Simulation summary

| Compound | Symmetry | Case | expt. | Method | Result |
|---|---|---|---|---|---|
| ordered Cd0.75Zn0.25S | P-43m | - | - | r²SCAN | clamped-ion permittivity ε∞ computed with the r2SCAN functional 5.52 |
| Ca2CdSb2 | Cmc21 | - | - | r2SCAN+rVV10 | crystal density 4.94 g cm⁻³; decomposition energy ΔEd (compound minus competing phases) -35 meV/atom; atomisation energy per atom 3.23 eV/atom |
| ThNI | P4/nmm | - | - | r2SCAN+rVV10 | exfoliation energy per unit area 17.2 meV/Å^2 |
| Cs3GdSe3 | P63/m | - | - | r2SCAN+rVV10 | calculated Eg (direct) 1.47 eV |
| Na3VO4 | Pmn21 | - | Na3VO4 (phase not stated): formation enthalpy = -420 kcal/mol (298 K) | r²SCAN | heat of formation -2.4 eV/atom |
| BeP2O5F2 | I213 | - | - | HSE06 | calculated Eg 8.5 eV |
| ThNi3Pd2 | Cmmm | - | - | r²SCAN | crystal density 11.10 g cm⁻³; decomposition energy ΔEd (compound minus competing phases) 89 meV/atom; atomisation energy per atom 5.14 eV/atom; density of states at the Fermi energy 0.75 per eV per atom |
| Na4Co5S10 | C2/m | - | - | r²SCAN | calculated Eg 0.0 eV |
| Fe3Co4NiGa2 | R-3m | - | - | PBEsol | average volume per atom 11 Å³/atom |
| URhPdGaGe | P4/nmm | - | - | r²SCAN | crystal density 10.78 g cm⁻³; decomposition energy ΔEd (compound minus competing phases) 65 meV/atom; atomisation energy per atom 4.98 eV/atom; density of states at the Fermi energy 0.88 per eV per atom |
| δ′-NbN | P63/mmc | - | - | derived from r2SCAN and from the RPA on formation and cohesion (on PBEsol's orbitals) | formation energy difference (RPA − DFT) 0.12 eV/atom |
| LaYO3 (lanthanum yttrium oxide) | R3c | - | - | derived from the RPA on formation and cohesion (on PBEsol's orbitals) | ΔEf per O atom (RPA) -6.13 eV |
| PdBr2 (palladium bromide) | Pnnm | - | PdBr2 (P21/c): cohesive energy = 2.47 eV per atom (heats of formation); PdBr2 (amorphous): density = 5.173 g/cm³ (288 K) | r²SCAN | crystal density 4.97 g cm⁻³; atomisation energy per atom 2.66 eV/atom |
| CsNaCrO4 | P63 | - | - | r2SCAN+rVV10 | incompressibility 28 GPa |
| MnCo2PdN | P4/mmm | transition: Curie | - | r2SCAN linear response, mean field | MFA Curie temperature from linear-response Jij 1247 K |
| SrCa3Si2O8 | P-3m1 | - | - | r²SCAN | average volume per atom 15 Å³/atom |